At the r2SCAN+rVV10 level, C12H18N4O6U (P-1) shows an electrons per atom (filled shells, U 5f) of 2.5, a band centre from the valence band top (filled shells, U 5f) of -2.12 eV, an electrons per atom (filled shells, C 2p) of 2.7, a band centre from the valence band top (filled shells, C 2p) of -4.85 eV, an electrons per atom (filled shells, O 2p) of 4.5 and a band centre from the valence band top (filled shells, O 2p) of -3.02 eV.
At the r2SCAN+rVV10 level, K2CdZrSe4 (P2/m) shows a field gradient Vzz (Cd) of 8.28 ×10²¹ V/m², a field gradient's asymmetry (Cd) of 0.05, a field gradient Vzz (Zr) of -2.94 ×10²¹ V/m², a field gradient's asymmetry (Zr) of 0.12, a quadrupole coupling size (Zr) of 12.5 MHz and a highest NQR line (Zr) of 3.74 MHz.
At the DFT-r2SCAN level, NaZnPO4 (P21/c) shows a bulk modulus of 52 GPa.
At the DFT-r2SCAN level, Mg8PtIn2 (Immm) shows a mean Bader charge (Mg) of 1.43 e, a mean Bader charge (Pt) of -5.00 e and a mean Bader charge (In) of -3.22 e.
At the DFT-HSE06 level, CaCuScTe3 (Pnma) shows a calculated least direct gap of 0.99 eV, a calculated band gap with spin-orbit coupling of 0.80 eV and a calculated least direct gap with spin-orbit coupling of 0.80 eV.
According to DFT-r2SCAN, Mg5MnSe6 (C2/m) has a bulk over shear modulus of 1.48, a longitudinal sound speed of 5.39 km/s, a transverse sound speed of 3.21 km/s, a mean sound speed of 3.55 km/s, a Debye temperature of 387 K and a minimum lattice thermal conductivity of 0.88 W/(m K).
According to DFT-r2SCAN, mu-Nb6Fe7 (R-3m) has a volume of 14.5 Å³/atom.
According to r2SCAN+rVV10 shifted to the HSE06 gap, AgAtCl2 (C2/m) has a refractive index at long wavelengths of 2.31, an electronic permittivity of 5.32, a refractive index at 589 nm of 2.55, a birefringence at long wavelengths of 0.797, a birefringence at 589 nm of 1.116 and an onset of direct absorption at 1 per μm of 1.56 eV.
According to r2SCAN+rVV10, LiAgIn2Se4 (I-4) has a bulk modulus of 43 GPa.
At the r2SCAN+rVV10 level, Ba6SbAs2P (P21/c) shows a calculated least direct gap of 1.05 eV and a calculated band gap with spin-orbit coupling of 1.04 eV.
According to r2SCAN+U, CoSn(PO4)2 (P21/m) has a gap slope with pressure of 17.9 meV/GPa, a calculated gap slope with log volume of -0.90 eV, a calculated least direct gap slope with log volume of -1.00 eV, a log moment slope with log volume of 0.00 and a hydrostatic bulk modulus of 50.3 GPa.
At the r2SCAN+rVV10 level, La5RhTe4 (I4/mmm) shows an interband ε2 (3 eV) of 7.0 and an interband ε2 (5 eV) of 11.
At the r2SCAN+U level, FeV3Sb2(PO4)6 (P1) shows an effective density of valence states at 300 K of 6e+20 per cm³, a distance to the next valence band of its spin of 0.04 eV and a distance to the valence top of the other spin of 0.18 eV.
At the DFT-r2SCAN level, BaLaPt2 (P4/mmm) shows a plasma frequency of 4.50 eV, a rms Fermi velocity of 6.24 ×10⁵ m/s, a resistivity times mean free path of 16.4 ×10⁻¹⁶ Ω m², a lowest plasma frequency of 3.80 eV, a highest plasma frequency of 4.81 eV and a resistivity times mean free path along best axis of 14.4 ×10⁻¹⁶ Ω m².
According to r2SCAN+U, Ce5Nb2O12 (C2/m) has a formation energy of -3.61 eV/atom.
According to DFT-r2SCAN, MgZnGa (P-6m2) has an electrons per atom (filled shells, Zn 3d) of 10, a band centre from the Fermi level (filled shells, Zn 3d) of -7.92 eV, an electrons per atom (filled shells, Ga 4s) of 1.6, a band centre from the Fermi level (filled shells, Ga 4s) of -6.75 eV, an electrons per atom (filled shells, Ga 4p) of 3.4 and a band centre from the Fermi level (filled shells, Ga 4p) of -3.21 eV.